First-principles data

low-cristobalite SiO2(101) with 4.9 single silanol groups per square nanometre, reaction O-SiH2(NHtBu)* → O-SiH2(NH2)* + Me2C=CH2 (alkene elimination; following O-H* + SiH2(NHtBu)2 → O-SiH2(NHtBu)* + tBuNH2; the grafted Si is bonded to one O of the surface), 1.63 nm² surface cell; r2SCAN+rVV10; product-state bond length of the newly formed O–H bond: 1.00 angstrom; product-state bond length of the newly formed N–H bond: 1.02 angstrom
amorphous Si2N2O with 1.7 NH2, 3.4 OH and 3.4 NH per nm², etch step (*O)SiF3 + HF(g) → *OH + SiF4(g) (HF breaking the last Si-O back bond; once the site has reacted with 2 HF; the site also has a dative bond to *NH2), at the Si that starts bonded to F at 1.64, F at 1.64, F at 1.67, N at 1.75 and O at 1.77 Å, whose 1.77 Å bond breaks, 1.18 nm² cell; r2SCAN+rVV10 (remark: its edge-sharing tetrahedra may be unusually reactive; one patch of a glass that a learned potential made; one site of one small amorphous model; other bonds change too; the reference surface relaxed to a lower form; the surface is metastable, as it has a lower form); r(O–H) (newly formed bond, product): 1.00 angstrom